According to PET-OMAD-S (machine-learned potential), Ir2SiGeP2 in Pm (2 + 2 superlattice) has a bulk modulus of 184 GPa. According to LDA, HfTaTeSSe2 in Pm (1 + 1 superlattice) (remark: doubtful: it includes the strain energy of another functional's geometry) has a formation energy of -1.0 eV/atom. According to SevenNet-0 (machine-learned potential), orthorhombic ordered CrHf0.5Zr0.5TaC3 in Pmm2 (1:1 superlattice) has a formation energy of -0.4 eV/atom. According to HSE, cubic NbCoSi in F-43m has a longitudinal speed of sound in a polycrystal of 7.417 km/s, a transverse speed of sound in a polycrystal of 4.228 km/s and an elastic Debye temperature of 576.2 K.